Computed values

Q: What does r2SCAN give for cesium magnesium manganese fluoride (Cs2MgMnF6) (P4/mmm, tetragonal)?
A: The density is 4.957 g/cc, the ⟨d_NN⟩ is 2.264 Å, the lattice constant a is 6.008 Å, the cell length c is 4.260 Å and the avg. distance from Cs to its 12 NNs is 3.007 Å.

Task: estimate the HISS+SOC result for InAl2AsSb2(010) surface (Imm2, orthorhombic) (film 12.9 angstroms in thickness).
Answer: calculated bandgap 1.39 eV

Q: What does HSE06 give for Sc4P3Te (P63/mmc)?
A: The incompressibility is 95 GPa.

Task: estimate the PBEsol result for Ni substituting for Co in Nb2Cr3Co (R-3m) (1 in 4).
Answer: substitutional energy -0.05 eV

Q: What does SOGGA give for the (11-20) surface of La3GeS2 (P-3m1) (10.6 Å film)?
A: The density of states within about 0.2 eV of the Fermi energy is 0.491 states/eV per atom.

Q: What does HSE06 give for Sc substituting for Nb in Nb2Mo2C3 (C2/m) (1 in 8)?
A: The substitutional energy is -0.81 eV.

Q: What does HSE06 give for a (11-20) surface slab of La2PtPd intermetallic (≈8-Å-thick layer, film plane {110} in the underlying cubic frame)?
A: The calculated bandgap is 0.00 eV.

Task: estimate the r2SCAN+rVV10 result for V4Cr5 (I4/mmm).
Answer: ΔE_f 0.07 eV/atom